Calculated properties

We ran hybrid DFT (HSE06) on SrBi2O4 (space group C2/m) and found that its theoretical lowest direct bandgap is 3.84 eV, its theoretical Eg (with SOC) is 3.58 eV and its theoretical minimum vertical band gap in the presence of SOC is 3.68 eV. We ran hybrid DFT (HSE06) on Cs3CeBi2S6 (space group C2/m) and found that its theoretical lowest direct bandgap is 2.84 eV. We ran hybrid DFT (HSE06) on CuCrZrSe4 (space group Imma) and found that its theoretical lowest direct bandgap is 0.48 eV. When CsKMgH4 (space group Cmcm) is calculated with hybrid DFT (HSE06), the theoretical lowest direct bandgap is 4.19 eV and the theoretical Eg (with SOC) is 3.96 eV.